DFT results

Compound & Space group & Case & Functional & Remark & γ_surf [J/m^2] \\
\hline
InAlNSb & P3m1 & (11-20) surface, 3.9 Å film & PET-OMAD-S (machine-learned potential) & - & 0.2 \\
NiCuAl(110) slab & I4mm & 12.3 Å thick film & DFT-LDA & doubtful: it includes the strain energy of another functional's geometry & 2.0 \\
Sc2GaN3(10-10) slab & P-3m1 & 10.8 Å thick film & PET-MAD-S 1.6 (machine-learned potential) & - & 3.1 \\
ordered CoGe0.5Si0.5(001) slab & P21 & 9.0 Å thick film & DFT (PBEsol) & - & 2.2 \\
GaN(10-10) slab & - & 5.6 Å thick film & PET-OMAD-S (machine-learned potential) & - & 1.6 \\
rock-salt ZrN(001) slab & - & 6.9 Å thick film & DFT-LDA & doubtful: it includes the strain energy of another functional's geometry & 1.9 \\
AlN(10-10) slab & - & 10.8 Å thick film & MEAM (force field) & - & 1.6 \\
wurtzite AlAs(10-10) slab & P63mc & 6.9 Å thick film & DFT-LDA & doubtful: it includes the strain energy of another functional's geometry & 0.8 \\
ordered Cd0.8Hg0.2Te(100) slab & Imm2 & 9.4 Å thick film & DFT (PBE) & - & 0.2 \\
CaNiZnP2(100) slab & I-4m2 & 5.8 Å thick film & PET-OMat-S (machine-learned potential) & - & 0.7 \\
W2Mo(010) slab & Fmmm & 8.9 Å thick film & EAM (force field) & - & 2.4 \\
cinnabar CdTe(10-10) slab & P3121 & 17.0 Å thick film & PBE+D3 & doubtful: it includes the strain energy of another functional's geometry & 0.7 \\
VMnC(100) slab & I-4m2 & 7.9 Å thick film & PW91 & doubtful: it includes the strain energy of another functional's geometry & 2.0 \\
MoP & P-6m2 & (11-20) surface, 4.8 Å film & DFT (PBEsol) & - & 2.6 \\
BaSrBi(100) slab & I4/mmm & 7.6 Å thick film & DFT-LDA & doubtful: it includes the strain energy of another functional's geometry & 0.7 \\
MoFe2B4(001) slab & Immm & 6.3 Å thick film & DFT-LDA & doubtful: it includes the strain energy of another functional's geometry & 3.2 \\
rock-salt YAs(001) slab & - & 14.6 Å thick film & r2SCAN meta-GGA & doubtful: it includes the strain energy of another functional's geometry & 0.7 \\
BeZnO2(11-20) slab & P3m1 & 7.4 Å thick film & optB86b-vdW & doubtful: it includes the strain energy of another functional's geometry & 0.9 \\
PtNiGeSi(110) slab & P4mm & 9.4 Å thick film & DFT-LDA & doubtful: it includes the strain energy of another functional's geometry & 1.1 \\
AlSb & F-43m & (110) surface, 8.8 Å film & SCAN & doubtful: it includes the strain energy of another functional's geometry & 0.7 \\
PdCoO2 delafossite(10-10) slab & - & 5.8 Å thick film & r2SCAN meta-GGA & - & 2.4 \\
Ru2PtNi & Cm & (010) surface, 4.0 Å film & DFT-LDA & doubtful: it includes the strain energy of another functional's geometry & 3.1 \\
NiCu5(010) slab & Cmmm & 10.6 Å thick film & optB88-vdW & doubtful: it includes the strain energy of another functional's geometry & 1.9 \\
ordered CdSe0.5S0.5(100) slab & Pmn21 & 6.4 Å thick film & DFT (PBE) & - & 0.3 \\